First-principles data

compound, symmetry, system, theory, remark, result
clean molybdenum (110) surface, -, "bis(cyclopentadienyl)dihydridomolybdenum adsorbed on a full inhibitor layer of (dimethylamino)trimethylsilane (bound by SiMe3(NMe2) → SiC5H14N* + ½ H2; 2.0 per nm²), less one molecule per cell,, 1.54 nm² surface unit cell, gas-phase pressure of 10 Pa", transition-state theory on r²SCAN+rVV10, not checked against measurements; with estimated vibrations, "log10 of the equilibrium fractional coverage by the intact molecule, ignoring reactions (250 °C) 0.0"
wurtzite GaN with 4.17% Yb on the cation sublattice, -, "zero pressure, one Ga₄₆Yb₂N₄₈ SQS, single-domain state", DFT-r2SCAN, not checked against measurements, elastic constant C11 343 GPa; elastic constant C12 131 GPa; elastic constant C13 101 GPa; elastic constant C33 368 GPa; elastic constant C44 92 GPa
amorphous Si3N4 with 4.3 NH2 and 4.3 NH per nm², -, "reaction N-H* + Ru(EtCp)2 → N-Ru(EtCp)* + EtCpH (Ru(EtCp)2 = bis(ethylcyclopentadienyl)ruthenium) at a full inhibitor layer of benzoic acid (bound by PhCOOH + NH2* → C7H5O2* + NH3; 4.3 per nm²), less one molecule per cell,, 1.16 nm² cell", optB88-vdW//r²SCAN+rVV10, "not checked against measurements; from a constrained structure, not a true saddle; its edge-sharing tetrahedra may be unusually reactive; one patch of a glass that a learned potential made; the slab has a lower form", "transition-state energy (relative to the separated reactants) 4.34 eV; activation barrier (from the adsorbed state) 5.39 eV; shift of the transition-state energy by the inhibitor (inhibited less uninhibited surface, each at its best site) 3.05 eV"
freestanding 2H-phase WSe₂ monolayer with one Se atom replaced by C under 2% in-plane biaxial tension, -, -, DFT-HSE06, not checked against measurements, formation energy when neutral (from graphite and solid Se) 3.39 eV
polar orthorhombic (Pca21) HfO₂ with Y on 12.5% of the cation sites and Ta on 12.5% of the cation sites, -, "zero stress, single Hf₂₄Y₄Ta₄O₆₄ SQS, single domain, axis 1 ∥ long axis, axis 3 ∥ P (fluorite reference)", DFT (LDA), not checked against measurements, elastic constant C11 401 GPa; elastic constant C22 401 GPa; elastic constant C33 377 GPa; elastic constant C23 137 GPa; elastic constant C13 128 GPa; elastic constant C12 165 GPa
clean ruthenium (0001) surface, -, "reaction HfCp(NMe2)3 → C11H22HfN3* + H* (by C-H scission; HfCp(NMe2)3 = (cyclopentadienyl)tris(dimethylamido)hafnium) at a full inhibitor layer of HCOOH (bound by HCOOH → CHO2* + ½ H2; 7.6 per nm²), less one molecule per cell,, 1.57 nm² surface unit cell, gas-phase pressure of 10 Pa", transition-state theory on rev-vdW-DF2//r²SCAN+rVV10, "not checked against measurements; an unconfirmed saddle; the inhibitors move aside, over an unknown barrier; with estimated vibrations", Arrhenius activation energy of the reaction from the adsorbed state (250 °C) 0.81 eV; log10 of the rate constant of the reaction from the adsorbed state in s⁻¹ (250 °C) 0.6; log10 of the reaction probability per collision (250 °C) -11.1
GaN, -, "Gaᵢ, total magnetic moment 0 μB for q = +3 and 1 μB for q = +2", DD-r²SCAN, "such barriers missed their lab check, and real ones can be far lower", classical capture barrier from the configuration-coordinate curves (hole capture at charge +2) 0.81 eV
gas-phase dissociative electron attachment e⁻ + SnMe3(SiH3) → SnMe2(SiH3)⁻ + CH3, -, -, ωB97M-V//ωB97X-D3(BJ), not checked against measurements, thermochemical threshold energy at 0 K 1.00 eV
monoclinic HfO2, P21/c, "Li on Hf's site, in its lowest form at each charge", DFT-HSE06, not checked against measurements, "relaxation volume (charge -3, Fermi level at the valence band top) 5.6 Å³; relaxation volume (charge -3, Fermi level at the conduction band bottom) 5.4 Å³; slope of the formation energy with tensile biaxial strain in the (001) plane (charge -3, Fermi level at the valence band top) -169 meV/%; slope of the formation energy with tensile strain under uniaxial stress along [100] (charge -3, Fermi level at the valence band top) -144 meV/%"
Si₂CN₄, No. 41, Bᵢ, DD-RSH-CAM, a lower state may be missing; this method missed its lab check on levels, emission width at 300 K (hole capture at charge 0) 1.17 eV
"t-ZrO₂ (101) slab in vacuum (P42/nmc, 5 cation layers)", -, "O exchanged for NH on both surfaces at 2 per 45 Å² each, indexed to lattice parameters 3.6, 3.6 and 5.2 Å", one-shot HSE06 on r²SCAN+rVV10 orbitals and geometries, not checked against measurements; sensitive to the arrangement of H; the k-mesh can miss a band edge, "electron affinity (from the bulk band edge, mean of both faces) 1.60 eV"
"amorphous mixed oxide of indium, gallium and zinc in the atomic proportions 2:2:1", -, "O atom (bonded to 3 In and 1 Ga; to 2 In and 1 Ga without the defect; 3.30 Å from the defect) at interstitial H (charge -1; as H on metal; nearest metals In at 1.8 Å, In at 2.0 Å, Ga at 2.8 Å, In at 3.1 Å and Zn at 3.2 Å)", LAK on r²SCAN geometries, such values missed their lab check; a learned potential made the glass; usually not the lowest form at this charge, quadrupole coupling C_Q of ¹⁷O -3.89 MHz
amorphous SiO₂ surface with 4.1 OH groups per nm², -, "band of the Si-O stretch of OH bonded to Si (mixed with the bend of OH bonded to Si; motion of the slab's own bonds; the higher in wavenumber of 2 such; one mode per cell) at the reacting site after the step O-H* + HfCl4 → O-HfCl3* + HCl, cell area 1.5 nm²", r²SCAN+rVV10, "not checked against measurements; one small patch, and a learned potential made the glass; the product may have lower forms", "infrared intensity (per cell, field normal to the surface) 0.3 km/mol"
Fe(CO)₄⁻ formation by electron attachment to gas-phase FeBr(CO)₄ with loss of a neutral bromine atom, -, -, ωB97M-V//ωB97X-D3(BJ), not checked against measurements, thermochemical threshold energy at 0 K 0.77 eV
one Au atom on free-standing pristine monolayer 1T-PtSe2, -, -, HSE06+rVV10 on r²SCAN+rVV10 geometries, the same calculation in r2SCAN+rVV10 missed its lab check, "binding energy (at its deepest site, against the free atom, positive if bound) 1.36 eV; energy relative to the free atom (at the transition state for passing through) 1.10 eV"
Pca2₁ Hf₀.₂₅Zr₀.₇₅O₂ with an uncompensated oxygen-vacancy concentration of 6.25% of the O sublattice, -, "fully relaxed Zr₂₄Hf₈O₆₀ supercell, one special quasi-random structure", DFT-r2SCAN, not checked against measurements, Hill bulk modulus 195 GPa; Hill shear modulus 102 GPa
amorphous In-Ga-Zn oxide (In:Ga:Zn = 2:1:2), -, "In atom (bonded to 5 O and 1 H; to 6 O without the defect; 1.81 Å from the defect) at interstitial H (charge -1; as H on metal; nearest metals Zn at 1.7 Å, In at 1.8 Å, In at 2.4 Å, In at 3.1 Å and Zn at 3.6 Å)", DFT-r2SCAN, "not checked against measurements; a learned potential made the glass; usually not the lowest form at this charge; without the cell's charged background, about 0.2 eV higher per unit of positive charge; with the core hole its sign may differ", initial-state In 1s binding-energy shift (relative to its element's mean in the defect-free film) -0.14 eV; initial-state In 1s binding-energy shift (relative to the same atom without the defect) 0.25 eV
a free-standing (001) film of 10 cation layers cut from rutile (P42/mnm) TiO2, -, "2×2 cell, with 4 NH3 taken up on each face per 84 Å² cell", LDA on r²SCAN+rVV10 geometries, not checked against measurements, "surface energy (mean of both faces, relative to the crystal and free NH3 at 0 K) 0.47 J/m²; energy change from the bare film (per NH3 taken up, negative if favorable) -1.461 eV"
"a 4-atom Mo cluster on bare cubic TaN(100), distorted", -, "lowest form found, unreacted with the surface", DFT-PBEsol, "the same calculation in r2SCAN+rVV10 missed its lab check; rests on an intact structure that is metastable against reacting with the surface; a soft, vacancy-free slab, unlike the real crystal", binding energy per atom against isolated adatoms (positive if bound) 1.54 eV; energy to detach one atom as an isolated adatom 2.65 eV; energy per atom relative to the bulk metal 1.69 eV; binding energy per atom against free atoms (positive if bound) 5.43 eV; energy to split into adsorbed clusters of 2 and 2 atoms 2.58 eV
amorphous In-Zn-O with In:Zn = 1:1, -, "Zn atom (bonded to 4 O; 3.46 Å from the defect) at an O vacancy (charge +2; the missing O was bonded to 2 In and 1 Zn; nearest metals In at 2.0 Å, In at 2.1 Å, Zn at 2.8 Å, Zn at 3.3 Å and Zn at 3.5 Å)", DFT-r2SCAN, such values missed their lab check; a learned potential made the glass, quadrupole coupling C_Q of ⁶⁷Zn 27.8 MHz; field-gradient asymmetry η 0.58
gas-phase reaction MoH2Cp2 + cyclo[OSiH2OSiH2OSiH2OSiH2] → MoH(OSiH2OSiH2OSiH2OSiH3)Cp2, -, second reactant: a molecular model of a siloxane ring of four Si; surface modeled: silica, ωB97X-D3(BJ), -, Hirshfeld charge on the Mo in the product 0.51 e; Hirshfeld charge on the Si at the reaction site in the product 0.39 e
the gas-phase dissociative electron attachment e⁻ + RuF(CO)4 → RuF(CO)3⁻ + CO, -, -, B2GP-PLYP-D3(BJ)//ωB97X-D3(BJ), not checked against measurements, thermochemical threshold energy at 0 K -2.03 eV
"acetylacetone (enol) adsorbed on 4H-SiC(0001), with one H on each top Si atom", -, "not dissociated, surface concentration 1.02E14 cm-2", rev-vdW-DF2//r²SCAN+rVV10, not checked against measurements, adsorption energy (negative if bound) -0.39 eV
InGaZnO₄, No. 10, "Fᵢ–Fᵢ center, Ga and Zn ordered in rows, charge -1, spin 1/2, about Cs symmetry, nucleus: In with 6 O at 2.15 to 2.24 Å, 4.58 Å from the atom with the most spin, mean of 2 alike", DD-PBE0 on HSE06 geometries, this charge is never the stable one, quadrupole coupling eQVzz/h of ¹¹⁵In 167 MHz; net spin on the atom (in its Voronoi cell) 0.001 electrons
pseudomorphic Cu film on Ag(100), -, film thickness of 2 monolayers, r²SCAN+rVV10, -, work function 4.47 eV; shortest distance from the first layer to substrate Ag 2.69 Å; Bader charge per atom of the first layer 0.04 e; magnitude of the top layer's Hirshfeld spin moment per atom 0.00 μB; top layer's d-band centre relative to the Fermi level -2.25 eV
HfZrO4, Pc, "C on O's site, polar orthorhombic phase, Hf and Zr in alternate (001) planes, charge -1, spin 1/2, on the O site with 2 Hf and 2 Zr at a mean 2.19 Å, about C1 symmetry, nucleus: Hf with 7 O at 2.04 to 2.25 Å, 4.23 Å from the atom with the most spin", DFT-HSE06, this charge is never the stable one, net spin on the atom (in its Voronoi cell) 0.004 electrons; net d spin on the atom (in its PAW sphere) 0.004 electrons
gaseous RuBr3, -, name: ruthenium tribromide, r²SCAN-D4//ωB97X-D3(BJ), -, electronic energy of the sextet relative to the quartet 0.23 eV; electronic energy of the doublet relative to the quartet 0.55 eV
"non-polar orthorhombic (Pbcn) HfO2 with Ce on 6.25% of the cation sites, with the dopants filling adjacent cation planes in turn, normal to the polar phase's b axis", -, "no applied stress or strain, modeled with a Hf₃₀Ce₂O₆₄ cell", r²SCAN+rVV10, not checked against measurements, energy relative to the polar Pca21 phase 65.9 meV per formula unit
the gas-phase ion-pair formation e⁻ + LuI → Lu⁺ + I⁻ + e⁻, -, -, ωB97M-V//ωB97X-D3(BJ), not checked against measurements, thermochemical threshold energy at 0 K 6.28 eV
AlSb, F-43m, "interstitial Ni, neutral", DFT-PBEsol, -, distance from Ni to Al (the 3 nearest Al) 2.51 Å; stretching force constant between Ni and Al (the 3 nearest Al) 1.5 eV/Å²; distance from Ni to Sb (the 3 nearest Sb) 2.60 Å; stretching force constant between Ni and Sb (the 3 nearest Sb) 2.6 eV/Å²
gas-phase reaction e + TaCl → Cl⁺ + Ta + 2e, -, -, PBE0-D3(BJ)//ωB97X-D3(BJ), not checked against measurements; a ground state's spin is unsure; an atom's spin-orbit lowering may be too small, thermochemical threshold energy at 0 K 17.30 eV
gas-phase reaction MgCl(OMe) → MgCl + OMe, -, -, PBE0-D3(BJ), -, Mg-O distance to the leaving ligand in the reactant 1.749 Å; total Wiberg-Mayer bond order to the leaving ligand 0.30; relaxed force constant of the bond that breaks 380 N/m; Bader charge on the leaving ligand in the reactant -0.88 e; electronic dissociation energy to unrelaxed fragments 378 kJ/mol